DFT results

trigonal MoSSe (space group P3m1, #156) by PBE+D3(BJ) → energy difference ΔE with respect to the P-6m2 arrangement having 35% dissimilar-atom pairs -2.168 meV per atom